First-principles data

DFT (LDA) gives monoclinic GaAl3Ni2Y2 (Cm) (remark: doubtful: it includes the strain energy of another functional's geometry) an alloy formation enthalpy from the Cmcm parent compounds YNiGa2 and YNiAl2 of -1.600 meV atom⁻¹.